[r2SCAN+rVV10] Co2 Ta3 W1 (Fmm2, orthorhombic): average volume per atom = 14.8 Å³/atom
[DFT (LDA)] Al2 Cu1 Rh1 (P4/mmm, tetragonal): average volume per atom = 12.8 Å³/atom